Simulation summary

Compound; Space group; Case; Functional; Remark; CBM effective mass [m_0]; expt.
GeBi4Te7; P-3m1; +1.2% uniaxial strain along [11-20]; rev-vdW-DF2; -; 0.11; GeBi4Te7 (P-3m1): electron mass = 0.27 m_e (298 K, conductivity mass, strongly degenerate n-type, plasma-edge reflectivity)
LuCaBaAsO₆; F4̄3m, #216; -; r2SCAN meta-GGA; -; 0.39; -
LiAgGa2S4; I-42m; -; GGA-PBEsol; doubtful: the differences between the cells may be largely numerical noise or rounding; 0.23; -
Ge₅SSe₂Te₂; Cm, #8; -; GGA-PBEsol; doubtful: the gap is so narrow that the bands may be inverted; 0.12; -
ordered Cd₀.₃₇₅Mg₀.₆₂₅S; P3m1, #156; -; GGA-PBE; -; 0.24; -
CaSrZr2O6; P4/mmm; at 3 GPa; BLYP; -; 0.50; -
Li₅AsO; F4̄3m, #216; -; PBE+D3(BJ); -; 0.08; -
ScIn3O6; R3; +0.8% biaxial strain in the (0001) plane; GGA-PBE; -; 0.26; -
ordered Sn₀.₂₅Si₀.₇₅C; Pmm2, #25; -; RPBE; -; 0.30; -
Mo₃WS₃Se₅; P3m1, #156; -; PBE+D3(BJ); -; 0.53; -
SnTiHf₂S₈; -; two-dimensional structure; GGA-PBE; -; 0.36; -
In2Ga2AlP5; R3m; at 1 GPa; PBE+D3(BJ); -; 0.11; -